Computed values

Formula & System & Functional & Remark & Result \\
\hline
clean Ru(0001) & band of the skeletal bend at N bonded to two C and two Ru (mixed with the skeletal bend at Ru bonded to N and 9 Ru; the 3rd highest in wavenumber of 3 such; one mode per cell) at the reacting site before the step NMe2* → MeN=CH2* + H* (earlier: NMe2 is adsorbed alone), computational cell 1.0 nm² in area & r2SCAN+rVV10 & not checked against measurements & infrared intensity per cell for polarization perpendicular to the surface 0.2 km/mol \\
amorphous InGaZnO$_4$ with 6.9 OH/nm² & band of the Si-O stretch of OH bonded to Si (mixed with the Si-O stretch of O bonded to Ga and Si; one mode per cell) at the reacting site after the step O-Si(SiCl3)Cl2* + H2O → O-Si(SiCl3)Cl(OH)* + HCl (earlier: Si2Cl6 binds at O-H and loses Cl as HCl; SiCl3 = trichlorosilyl), computational cell 1.2 nm² in area & r2SCAN+rVV10 & not checked against measurements; one small patch, and a learned potential made the glass; the product may have lower forms & infrared intensity per cell for polarization perpendicular to the surface 0.0 km/mol \\
hydroxylated (101) face of α-cristobalite SiO$_2$ with 4.9 OH nm⁻² present as single silanols & band of the Si-O stretch of OH bonded to Si (mixed with the motion of the slab's own bonds; the lower in wavenumber of 2 such; one mode per cell) at the reacting site before the step O-HfCl3* + HCOOH → O-HfCl2(O2CH)* + HCl (earlier: HfCl4 binds at O-H and loses Cl as HCl), computational cell 1.6 nm² in area & PBEsol & not checked against measurements & infrared intensity per cell for polarization perpendicular to the surface 80 km/mol \\
β-Si$_3$N$_4$(0001) with 6.0 NH$_2$/nm² and 6.0 NH/nm² & band of the antisymmetric Si-N stretch of NH2 bonded to two Si (mixed with the bend of NH bonded to two Si; 2 modes per cell) at the reacting site after the step N-MoF5* + NH3 → N-MoF4(NH2)* + HF (earlier: MoF6 binds at N-H and loses F as HF; one surface proton had also moved), computational cell 1.5 nm² in area & PBEsol & not checked against measurements; the product may have lower forms; less sure, as it couples to atoms that were held & infrared intensity per cell for polarization perpendicular to the surface 3.8 km/mol \\
otherwise H-covered Si(111) & band of the Si-H stretch of SiH bonded to three Si (2 modes per cell) beside the reacting site before the step SiHCl3(g) → SiHCl2* + Cl* (at two neighbouring top atoms (bare Si and bare Si)), 1.2 nm² cell & rev-vdW-DF2 & not checked against measurements & infrared intensity per cell for polarization perpendicular to the surface 27 km/mol \\
hydroxyl-terminated monoclinic HfO$_2$($\bar{1}$11) with 2.3 terminal and 2.3 bridged OH per nm² & band of the Hf-O stretch of OH bonded to two Hf (the lower in wavenumber of 2 such; one mode per cell) at the reacting site before the step O-HfCl3* + H2O → O-HfCl2(OH)* + HCl (earlier: HfCl4 binds at O-H and loses Cl as HCl), computational cell 1.3 nm² in area & r2SCAN+rVV10 & not checked against measurements; less sure, as it couples to atoms that were held & infrared intensity per cell for polarization perpendicular to the surface 4.2 km/mol \\
OH/H-terminated AlN(10$\bar{1}$0) (one OH on each surface Al, one H on each surface N) & band of the antisymmetric Al-N stretch of NH bonded to three Al (one mode per cell) at the reacting site before the step O-H* + HfCl4 → O-HfCl3* + HCl, computational cell 0.9 nm² in area & PBEsol & not checked against measurements; less sure, as it couples to atoms that were held; rough, from few k-points & total in-plane IR intensity per cell (both components added) 280 km/mol \\
OH-terminated α-Al$_2$O$_3$(1$\bar{1}$02) with 4.1 terminal OH nm⁻² and 4.1 bridging OH nm⁻² & band of the bend of OH bonded to Al and Hf (the lower in wavenumber of 2 such; one mode per cell) at the reacting site after the step O-H* + HfCl4 → O-HfCl3* + HCl, computational cell 1.2 nm² in area & PBEsol & not checked against measurements; the product may have lower forms & infrared intensity per cell for polarization perpendicular to the surface 50 km/mol \\